DFT results

Task: estimate the DFT-HSE06 result for Cu<sub>2</sub>SbBr<sub>6</sub> [C2/m, #12].
Answer: calculated single-spin-channel band gap 2.68 eV

Task: estimate the DFT-HSE06 result for Cs<sub>2</sub>NpBr<sub>4</sub>F<sub>2</sub> [C2/m, #12].
Answer: calculated smallest valence-to-conduction band separation at the same k-point 3.26 eV

Q: What does DFT-r2SCAN give for SrEu2NpO6 [C2/m]?
A: The 44 component of the elastic stiffness tensor in Voigt notation is 55.8 GPa, the 55 component of the elastic stiffness tensor in Voigt notation is 34.4 GPa, the 66 component of the elastic stiffness tensor in Voigt notation is 22.7 GPa, the 15 component of the elastic stiffness tensor in Voigt notation is -13.7 GPa, the 25 component of the elastic stiffness tensor in Voigt notation is -2.2 GPa and the 35 component of the elastic stiffness tensor in Voigt notation is -27.1 GPa.

Task: estimate the DFT-r2SCAN result for Ba<sub>2</sub>Zn<sub>2</sub>F<sub>9</sub> [Pnma, #62].
Answer: ρ 5.20 g/cm³